DFT results

GeSSe (P3m1, #156) by PET-MAD-S 1.6+D3(BJ) (machine-learned potential) → K$_0$ 39 GPa